{"compound": "alpha-cristobalite SiO2 (101) surface carrying 4.9 × 10¹⁴ single silanols/cm²", "system": "band of the bend of OH bonded to Si (mixed with the Si-O stretch of OH bonded to Si; motion of the slab's own bonds; the higher in wavenumber of 2 such; 2 modes per cell) at the reacting site before the step O-SiMe3* + ZrCl4 → O-ZrCl3* + SiMe3Cl (earlier: SiMe3(NMe2) binds at O-H and loses NMe2 as HNMe2), 1.6 nm² cell", "method": "DFT (PBEsol)", "remark": "not checked against measurements", "infrared intensity (per cell, field normal to the surface) [km/mol]": 11}
{"compound": "beta-Ga2O3", "space_group": "C2/m", "system": "F on O's site next to a vacancy of Ga, on the Ga site with 4 O neighbours at a mean 1.84 Å and the O site with 3 Ga neighbours at a mean 1.91 Å, net spin 3 μB at charge +1 and 2 μB at charge 0, in a metastable form at charge 0", "method": "HISS", "remark": "the spin is unsure", "mass-weighted displacement ΔQ between the charge states (+1/0) [amu^½ Å]": 2.57, "largest displacement of an atom between the charge states (+1/0) [Å]": 0.15}
{"compound": "2H-MoS2", "space_group": "P6_3/mmc", "system": "H_i-Se_S pair, 2H polytype, at the measured lattice, charge -1, atom: Se with 3 Mo at 2.52 to 2.53 Å and 7 S at 3.18 to 3.24 Å, part of the defect", "method": "DFT (r2SCAN)", "Bader charge of Se (ground state) [e]": -0.41}
{"compound": "Ba-Ta co-doped m-ZrO2 (P21/c), 3.12 cat% Ba and 6.25 cat% Ta", "system": "stress-free, one quasi-random Zr29Ta2BaO64 cell", "method": "HSE06 on r2SCAN+rVV10 geometries", "remark": "not checked against measurements", "calculated band gap (counting any defect levels) [eV]": 4.85}